Simulation summary

Compound  Space group  Theory  Remark  CBM effective mass [m0]
PdYLiGe  F4̄3m  PBEsol  -  0.39
Cd₄ZnSeTe₄  Imm2  AM05  -  0.07
CdZnH₂O₂F₂  Pm  PBEsol  -  0.36
K₂CsAsO₄  I4̄2m  PBEsol  -  0.43
Bi₂ZnCaBa  Cmc2₁  AK13  -  0.32
Au₂RbCs₃P₂  Pm  r²SCAN+SOC  -  0.42
TaLiO₂  P6₃/mmc  AK13  -  1.73
PbZn3Se3Te  P3m1  PBEsol  -  0.75
Au₃La₃SbP₂H₃  R3  r2SCAN  -  0.23
InMgF3  Pm-3m  LDA  -  0.37
ScCsTe₂  Ama2  r2SCAN  doubtful  2.08
Mo₂WS₂Se₄  Cm  optB88-vdW  doubtful  0.72
AlInMgTe₄  I4̄  HLE17  -  0.28
MgInAlO4  R3m  vdW-DF-cx  -  0.31
GaYO₂S  P4mm  TM  -  0.26
SnMgP₂O₈  C2/m  WC  -  0.56
Cu₂BaO₄  I4₁/a  r²SCAN+D3(BJ)  doubtful  8.12
SnInO₃  P3̄1m  rVV10  -  0.18
Bi₃SbO₂S₄  Cm  LDA  -  0.39
AsSe₂S₃F  P1  r²SCAN+D3(BJ)  doubtful  0.73
Y4Te3Se4  C2/m  r2SCAN  -  0.55
Cd₂Si₂P₃Bi  C2  LDA  -  0.14
Sr₂Ra₄Se₅S  C2/m  r2SCAN  doubtful  0.42
Zn₃HgSe₃Te  P3m1  HSE06  doubtful: the gap is so narrow that the bands may be inverted  0.08
GaAl3P3Sb  Amm2  HISS  -  0.20
HgZn4S4Te  R3m  r2SCAN  -  0.14
Al₂BaTe₄  Cccm  WC  -  0.32
In₂ZnCl₄  C2/m  rVV10  -  0.84
Ga₄InP₂As₃  R3m  r²SCAN+rVV10  -  0.07
AlInSe₃  Cc  r2SCAN  -  0.21
TiAu₂Cs₂S₄  C222  r2SCAN  -  0.65
NaPS₂  Cc  r2SCAN  -  0.88